Calculations on an In atom (with a share of the trapped electrons; neighbours O at 2.09, 2.18, 2.25 and 2.35 Å; nearest metal In at 2.94 Å; 1.82 Å from the defect) at an O vacancy (charge 0; the missing O was bonded to 2 In and 1 Ga; nearest metals In at 1.6 Å, In at 1.8 Å, Ga at 2.8 Å, In at 3.2 Å and In at 3.9 Å) in a-In–Ga–Zn–O with cation ratio In:Ga:Zn = 4:1:1 with HSE06 on r2SCAN geometries (remark: such values missed their lab check, which had only other elements; a learned potential made the glass; includes a lasting rearrangement of the glass) yield an indium-115 quadrupolar coupling C_Q of -302 MHz and a quadrupolar asymmetry parameter ηQ of 0.24. With HSE06, we obtain for a chromium substitutional on silicon (CrSi) in 4H-SiC (4H polytype, charge 0, spin 1, on the quasi-cubic site of Si, about C3v symmetry, nucleus: C with 4 Si at 1.88 to 1.89 Å, 3.64 Å from the atom with the most spin, mean of 6 alike) an isotropic ¹³C hyperfine coupling constant of 0.28 MHz, a dipolar part of the ¹³C hyperfine interaction, (A∥ − A_iso)/2 of 0.47 MHz and a Voronoi spin population of the atom of 0.000 electrons.